Formula	Symmetry	Case	Theory	Remark	Result
rutile TiO2 with 2 Ti replaced by Al and 1 oxygen vacancy in a supercell of 16 formula units	-	lowest arrangement found, (101) film strained 50% of the way to the lattice of MoO2, space group P1	r²SCAN+rVV10	not checked against measurements; the rutile cell can't hold a distortion that may lower it; for one orientation of the dopants	average distance from Al to its bonded neighbors 1.915 Å; minimum Al bond distance d_min 1.857 Å; Al-site ECoN 5.9; largest deviation of Al from its ideal lattice site 0.08 Å; average distance from Ti to its bonded neighbors 1.941 Å; minimum Ti bond distance d_min 1.739 Å
non-crystalline In–Ga–Zn oxide with [In]:[Ga]:[Zn] = 10:1:1	-	O atom (bonded to 3 In; 3.21 Å from the defect) at an O vacancy holding one H (charge +1; as H on metal; the missing O was bonded to 2 In and 1 Ga; nearest metals Ga at 2.0 Å, In at 2.4 Å, In at 2.7 Å, In at 3.1 Å and In at 3.3 Å)	HSE06 on r²SCAN geometries	such values missed their lab check; a learned potential made the glass	¹⁷O C_Q 3.93 MHz
reaction Ir(CH2CHCHCH2)(Cp)* + O* → Ir(CH2CHCCH2)(Cp)* + OH* on Ir(111)	-	-	harmonic transition-state theory on optB88-vdW//rev-vdW-DF2	the same calculation in rev-vdW-DF2 missed its lab check on barriers; a lower path, on which other bonds change too, may exist; no saddle was found on the path	common logarithm of the rate constant of the forward reaction in s⁻¹ per site, at 200 °C and unit coverages 8.6; common logarithm of the rate constant of the forward reaction in s⁻¹ per site, at 300 °C and unit coverages 9.6; common logarithm of the rate constant of the forward reaction in s⁻¹ per site, at 400 °C and unit coverages 10.3; log10 of the reverse rate coefficient in s⁻¹ per surface site at 300 °C, for unit coverages of the reacting species -14.7
aqueous cleavage of the Si-N bond of Si(OH)-NH at a corner of the cage Si4(NH)6, whose other corners bear H (a cluster model of silicon nitride) by water	-	microsolvated by 3 additional waters, in pure water, direct adduct-free channel	LC-ωPBE-D3(BJ)/SMD//B3LYP-D4	this method missed its lab check	G(reactant complex) − G(separated reactants) at 25 °C 3.6 kJ mol⁻¹; Gibbs free energy of the transition state (Si–O formation, Si–N cleavage) relative to the separated reactants at 25 °C 55.2 kJ mol⁻¹; relative Gibbs energy of the post-reaction complex (25 °C, separated reactants as zero) -86.6 kJ mol⁻¹
an extra La atom in organosilicate glass (SiCOH) with CH2 as a quarter of its bridges	-	charge +2, Fermi level at mid-gap, mean over cells' lowest sites	DD-PBE0 on r²SCAN geometries	not checked against measurements; the glass is a bond-switching model	solution energy relative to an isolated La atom -3.80 eV
Si(100)-(2×1) with two H per dimer, one on each dimer atom	-	reaction AcOH → C2H4O2* (in which the surface's Si-Si bond parts; AcOH = acetic acid), simulation cell cross-section 1.18 nm²	rev-vdW-DF2//r²SCAN+rVV10	r2SCAN+rVV10 missed its lab check on barriers	energy barrier with respect to the adsorbed state 1.50 eV; ΔETS (vs. separated reactants) 1.18 eV
gas-phase reaction LaPh3 → LaPh2 + Ph	-	-	PBE0-D3(BJ)	not checked against measurements	bond strength as the dissociation enthalpy at T = 298 K 311.7 kJ mol⁻¹; reaction entropy at 298 K and 1 bar 167 J/(mol K)
molybdenite (moly disulfide)	P63/mmc	K dopant on a Mo site (K_Mo)	DD-RSH-CAM	a charge may not be stable; a lower state may be missing; a further charge may be stable	lowest stable defect charge state -3 e
1:3 reaction of gaseous MoO2Cl2 and SiH4 yielding one formula unit of solid MoSi2 plus SiCl2(g), 4 H2(g) and 2 H2O(g)	-	-	CCSD(T) with measured sublimation enthalpies and rev-vdW-DF2's formation energy of the solid	-	reaction enthalpy at 298 K -2.72 eV
reduced-density amorphous InGaZnO4 (ρ = 5.53 g cm⁻³)	-	Ga atom (bonded to 4 O at 1.80 to 1.89 Å) (the lower in coupling of 2 such), quenched structure 5, no defects	LAK on r²SCAN geometries	such values missed their lab check; a learned potential made the glass	⁷¹Ga quadrupole coupling C_Q (eQV_zz/h) 20.8 MHz
beta-trisilicon tetranitride	-	Au interstitial (Au_i), charge 0, spin 1/2, about C3h symmetry, nucleus: Si with 4 N at 1.73 to 1.74 Å, 3.96 Å from the atom with the most spin, mean of 6 alike	DD-PBE0 on HSE06 geometries	the isotropic part lacks core polarization	A_iso(²⁹Si) 0.50 MHz; anisotropic part b of the silicon-29 hyperfine interaction (where A∥ = a + 2b) -0.25 MHz
gaseous AlCl3(NHMe2)⁻	-	doublet, anion of: trichloro(dimethylamine)aluminium	ωB97X-D3(BJ)	the ion is at best metastable	ZPE correction 2.728 eV